* monoclinic HfO2, pair made of Nb on the Hf site and the O vacancy, charge -2, spin 1/2, on the O site with 4 Hf at a mean 2.20 Å, about C1 symmetry, nucleus: Hf with 6 O at 2.07 to 2.26 Å, 3.14 Å from the atom with the most spin: HSE (remark: hardly checked against measurements for such a metal; the isotropic part lacks core polarization) Hf-177 isotropic HFCC -31.8 MHz, ¹⁷⁷Hf anisotropic hyperfine parameter b (A∥ = a + 2b) -1.33 MHz